Calculated properties

amorphous In-Ga-Zn oxide (In:Ga:Zn = 3:2:1), O atom (bonded to 3 In; 2.74 Å from the defect) at an O vacancy holding two H (charge 0; as two H on metals; the missing O was bonded to 2 In and 2 Ga; nearest metals Ga at 1.6 Å, Ga at 1.9 Å, In at 2.9 Å, In at 3.4 Å and In at 3.5 Å) / r²SCAN (remark: not checked against measurements; a learned potential made the glass; includes a lasting rearrangement of the glass; with the core hole its sign may differ) / initial-state O 1s core-level binding energy shift relative to the O average in the defect-free film 0.21 eV / O 1s binding energy shift without final-state effects, relative to the same atom in the absence of the defect 0.42 eV
C at the N site near the Si$_3$N$_4$-on-GaN polar-face interfaces, distance from interface 1 3.9 Å, within GaN, (0001) Ga-face in contact with Si$_3$N$_4$ / TASK (remark: one site in one model; shallow levels aren't counted) / equilibrium trap charge state with the Fermi level at E$_v$ of GaN 0.00 e / equilibrium charge state with E$_F$ at the conduction band edge of GaN -1 e
cadmium telluride (CdTe), Ti incorporated on the Cd sublattice (TiCd), total magnetic moment 1 μB for q = +1 and 2 μB for q = 0 / DD-r2SCAN (remark: such values missed their lab check) / Franck–Condon shift d$_{FC}$ in charge state +1, from the geometry of charge state 0 0.26 eV / Huang–Rhys factor S for relaxation in charge state +1 from the geometry of charge state 0 18 / effective phonon energy ħΩ in charge state +1, along the +1/0 configuration coordinate 14 meV / Franck–Condon shift d$_{FC}$ in charge state 0, from the geometry of charge state +1 0.26 eV / Huang–Rhys factor S for relaxation in charge state 0 from the geometry of charge state +1 18 / effective phonon energy ħΩ in charge state 0, along the +1/0 configuration coordinate 14 meV
TaBr$_5$ adsorbate on Si-terminated TaSi$_2$(10$\bar{1}$2) bearing 13.8 H atoms nm⁻², supercell area of 1.53 nm² / rev-vdW-DF2 (remark: this method missed its lab check on clean surfaces; it may split as it lands; an adsorbed state may be short-lived; the clean surface was searched harder than the layer; it binds differently on the clean surface) / ΔΔE_ads vs. clean surface (positive = weaker binding) 1.08 eV
Hf(NH2)Cp2Cl2 adsorbed on Hf/N-terminated HfN(100) / rev-vdW-DF2 (remark: an adsorbate's ring lies on the surface, and has nearly left its metal) / d$_{min}$(Hf_ads-Hf_surf) 3.44 angstrom / minimum bond length from adsorbed-species carbon to surface hafnium 2.31 angstrom / minimum bond length from adsorbed-species chlorine to surface hafnium 2.60 angstrom / minimum bond length from adsorbed-species nitrogen to surface hafnium 2.27 angstrom / maximum Hf-C bond length within the adsorbate 2.60 angstrom / longest carbon-carbon bond length in the adsorbate 1.55 angstrom
additional Ar atom in a-WN, mean over cells, most stable site half filled in equilibrium with ideal Ar gas / PBEsol on rescaled r2SCAN geometries (remark: not checked against measurements; a most stable site has a host atom moved to another place, and a lower one may have been missed; a learned potential made the glass) / base-10 logarithm of the gas pressure in bar at 25 °C 66.7 / base-10 logarithm of the gas pressure in bar at 100 °C 54.6 / base-10 logarithm of the gas pressure in bar at 400 °C 33.2
(111)-oriented CaTiO$_3$/CaHfO$_3$ perovskite superlattice, alternating 1 and 1 cation planes, zero stress / PBEsol (remark: not checked against measurements) / energy with respect to 0.5 CaTiO$_3$ + 0.5 CaHfO$_3$ in their perovskite phases 60.5 meV per formula unit
bilayer GaSe-type Ga$_2$SSe, AbbA CbbC stacking, top layer flipped relative to the bottom one so that S faces S, top layer S-Ga-Ga-Se from the bottom, stacking listed bottom to top, anions in uppercase / LDA (remark: not checked against measurements) / energy vs. the AbbA BaaB stacking -1.49 meV per unit cell / spacing of the atomic planes bounding the van der Waals gap 2.917 angstrom / rigid-layer shear mode frequency 17.5 1/cm / wavenumber of the rigid-layer breathing mode 25.9 1/cm
Mo3Al in Pm-3n, free-standing 0.61 nm thick (110) film, 7 atomic layers, both faces Mo-terminated and cut 0.87 Å above the next Al layer, 300 K, current along [001] / PBEsol on rescaled r2SCAN geometries (remark: not checked against measurements; functionals differ widely on its moments) / ballistic conductance divided by width (G$_b$/W) 8.60 G₀/nm / Sharvin conductance per unit cross section G$_{Sh}$/A 1.10 ×10¹⁵ S/m² / bulk-normalized ballistic conductance per area 1.97 / conductivity ratio σ/σ$_{bulk}$ assuming equal, constant relaxation times 1.40
ordered Hf$_{0.5}$Zr$_{0.5}$O$_2$ in No. 7, Ti–Y complex (TiHf–YHf), polar orthorhombic phase, Hf and Zr in alternate (001) planes, charge 0, spin 1/2, about C1 symmetry, nucleus: Hf with 7 O at 2.09 to 2.21 Å, 2.13 Å from the atom with the most spin / HSE06 (remark: a lower, rearranged state exists) / Voronoi atomic spin population ρ -0.008 electrons / integrated p spin density inside the atomic PAW sphere -0.001 electrons / atomic d spin population ρ$_d$ (PAW sphere) -0.007 electrons
H-terminated Si$_{0.5}$Ge$_{0.5}$(100)-(2×1) (one H per dimer atom), surface Si atom (bonded to 2 Si and Ge, and to In of the adsorbate; level with the adsorbate-free surface's top heavy atom) beside the adsorbed product of the step Si-H* + InMe3 → Si-InMe2* + CH4, surface concentration Γ = 0.82 nm⁻² / r2SCAN ΔSCF on r2SCAN+rVV10 geometries (remark: its lab check passed, but had no case like this; one random arrangement of the alloy; the product may have lower forms) / Si 2p3/2 binding energy (referenced to the vacuum level of the adsorbate-free surface, calibrated to one measured line) 103.73 eV / Si 2p3/2 BE shift from the substrate signal -0.22 eV / initial-state contribution to the Si 2p3/2 core-level shift relative to the substrate peak -0.27 eV / final-state (screening) contribution to the Si 2p3/2 binding energy shift from the substrate line 0.05 eV
reaction TiCp2(NH)* → TiCp2* + NH* on N/Ti-terminated TiN(100) / r2SCAN+rVV10//rev-vdW-DF2 (remark: the same calculation in rev-vdW-DF2 missed its lab check) / activation energy from the adsorbed reactant 2.49 eV
monoclinic zirconia in No. 14, Hf–Y complex (HfZr–YZr), charge +1, spin 1, about C1 symmetry, nucleus: O with 3 Zr at 2.07 to 2.17 Å, 2.67 Å from the atom with the most spin / r2SCAN on HSE06 geometries (remark: in a test radical the isotropic part was over 25% off the all-electron value) / isotropic hyperfine parameter a for ¹⁷O -6.83 MHz / anisotropic ¹⁷O hyperfine coupling constant b (A∥ = a + 2b) -6.62 MHz
In–O bond cleavage in the indium silicate cluster model [In(OH)$_3$–OSi(OH)$_3$]⁻ by aqueous HCl, via initial addition of the incoming ligand to the metal, 1 M etchant as a preformed complex, 3 added explicit waters / ωB97M-V/SMD//B3LYP-D4 (remark: this method missed its lab check; includes the metal's uptake of water; the metal may hold too few waters; forms with a further bridge, which can be much lower, were left out) / Gibbs energy change ΔG for forming the prereaction complex from the separated reactants at 25 °C -65.3 kJ mol⁻¹ / ΔG(TS2, 2 H transfers) vs. separated reactants at 25 °C -47.9 kJ mol⁻¹
SiO$_2$(101) (α-cristobalite, 4.9 single silanols/nm²), band of the O-H stretch of weakly hydrogen-bonded OH bonded to Si (the lower in wavenumber of 2 such; one mode per cell) at the reacting site before the step Mg-O-H* + Hf(NMe2)4 → Mg-O-Hf(NMe2)3* + HNMe2 (earlier: MgCp2 binds at O-H and loses Cp as CpH, then H2O replaces the grafted group's Cp with OH, releasing CpH), 1.6 nm² surface cell / r2SCAN+rVV10 (remark: not checked against measurements; other bonds also changed, which the equation doesn't show) / integrated IR absorption intensity per cell, polarised along the surface normal 0.3 km/mol
Ge(111) with a single hydrogen atom chemisorbed on each first-layer germanium atom, etch step (*Ge)SiI3 → *GeI + SiI2(g) (SiI2 leaving), cell area 1.25 nm² / transition-state theory on RPBE//r2SCAN+rVV10 (remark: r2SCAN+rVV10 missed its lab check on barriers) / base-10 logarithm of the rate constant k (s⁻¹) for crossing the activation barrier at 25 °C -7.0 / base-10 logarithm of the rate constant k (s⁻¹) for crossing the activation barrier at 250 °C 1.6 / base-10 logarithm of the rate constant k (s⁻¹) for crossing the activation barrier at 600 °C 6.2
non-crystalline In-Ga oxide of metal composition In:Ga = 2:1, O atom (neighbours In at 2.03 Å (which has 4 O), In at 2.04 Å (4 O), In at 2.12 Å (6 O); 1.82 Å from the defect) at an O vacancy (charge +2; the missing O was bonded to 3 In and 1 Ga; nearest metals In at 2.3 Å, Ga at 2.4 Å, In at 2.5 Å, In at 3.2 Å and Ga at 3.5 Å) / HSE06 ΔSCF on r2SCAN geometries (remark: not checked against measurements; a learned potential made the glass; without the cell's charged background, about 0.2 eV higher per unit of positive charge) / ΔBE(O 1s) relative to the O mean in the defect-free film 0.69 eV
non-crystalline In-Ga oxide of metal composition In:Ga = 1:2, In atom (bonded to 5 O; 3.66 Å from the defect) at an O vacancy holding one H (charge -1; as H on metal; the missing O was bonded to 2 Ga; nearest metals Ga at 1.4 Å, Ga at 1.7 Å, Ga at 2.6 Å, In at 2.9 Å and In at 3.5 Å) / r²SCAN (remark: not checked against measurements; a learned potential made the glass; metals trap two of the electrons, and in HSE06 such forms are almost never as stable as charge +1; without the cell's charged background, about 0.2 eV higher per unit of positive charge; with the core hole its sign may differ) / initial-state In 1s core-level binding energy shift relative to the In average in the defect-free film 0.46 eV / In 1s binding energy shift without final-state effects, relative to the same atom in the absence of the defect -0.17 eV
bare Pd(111), Cl atom (in Cl3Ti; bonded to Ti, and to Pd of the surface; one of 3 alike) of the adsorbed product of the step TiCl4 → TiCl3* + Cl*, coverage 0.95 per nm² / r2SCAN ΔSCF on r2SCAN+rVV10 geometries (remark: not checked against measurements; the product may have lower forms) / Cl 2p3/2 binding energy shift relative to Cl bonded to Ti in gas-phase TiCl$_4$ (work function of the adsorbate-free surface added) -2.61 eV / Cl 2p3/2 BE shift, initial-state part (adsorbate-free surface WF added, reference: Cl bonded to Ti in gas-phase TiCl$_4$) -0.07 eV / Cl 2p3/2 BE shift due to final-state effects, referenced to Cl bound to Ti in TiCl$_4$ vapor (WF of the adsorbate-free surface added to the BE) -2.54 eV
amorphous In-Ga-Zn-O (In:Ga:Zn = 2:3:1), Ga atom (neighbours O at 1.85, 1.86 and 1.87 Å; H at 1.62 Å; nearest metal Ga at 3.05 Å; 1.62 Å from the defect) at an O vacancy holding one H (charge +1; as H on metal; the missing O was bonded to 2 In and 2 Ga; nearest metals Ga at 1.9 Å, Ga at 2.2 Å, In at 2.4 Å, In at 2.4 Å and Zn at 3.5 Å) / LAK on r2SCAN geometries (remark: such values missed their lab check; a learned potential made the glass) / NQCC C_Q for Ga-71 8.5 MHz / EFG asymmetry parameter η 0.40
bare (001) surface of C54-TiSi$_2$, B atom (bonded to 3 H, and to Si and 2 Ti of the surface) of intact adsorbed BH3, surface concentration Γ = 0.64 nm⁻² / r2SCAN on r2SCAN+rVV10 geometries (remark: the thin slab distorts; the surface is metastable, as it has a lower form; a bond of the surface opens) / ground-state QTAIM charge of B 0.88 e / final-state partial charge on B from Bader analysis, including the charge of the core hole -0.72 e / gain in QTAIM electron population of the adsorbate due to the core hole (exaggerates the charge transfer) 0.87
free-standing (110)-cut membrane of rutile-structured GeO$_2$ (P42/mnm) comprising 4 cationic layers, 2×1 supercell, 2 HF adsorbed on each surface per 36 Å² cell / one-shot HSE06 on r2SCAN+rVV10 orbitals and geometries (remark: not checked against measurements; sensitive to the arrangement of H; the k-mesh can miss a band edge) / average ionization potential of the two surfaces 9.26 eV / electron affinity referenced to the mean vacuum level of the two surfaces 5.08 eV / calculated band-gap energy (counting any surface states) 4.18 eV
gas-phase formation of Pt(OH)$_2$(CO)$_2$ and HCl from Pt(OH)Cl(CO)$_2$ and H$_2$O by protonolysis / ωB97X-D3(BJ) / bond length r(Pt–Cl) (reactant 1, reacting bond) 2.28 angstrom / Mayer's bond order for the reacting platinum-chlorine bond in the first-listed reactant 0.80 / q$_{Hirshfeld}$(Pt) in the first reactant 0.36 e / H–O interatomic distance for the bond undergoing reaction in the second reactant 0.96 angstrom / Mayer bond order of the second reactant's reacting hydrogen–oxygen bond 1.00
Ni$_2$Al$_3$ in No. 164, Ti diffusion by exchange with a vacancy, Al-site species + V_Al pair, chemical-potential range cut off by elemental precipitation or spontaneous vacancies, stability against other compounds not imposed / RPBE on r2SCAN geometries (remark: the same calculation in r2SCAN missed its lab check; an upper bound; diffusion in real samples may be far faster) / diffusion activation energy at the equilibrium vacancy concentration under Ni-rich conditions 2.38 eV / diffusion activation energy at the equilibrium vacancy concentration under Al-rich conditions 3.37 eV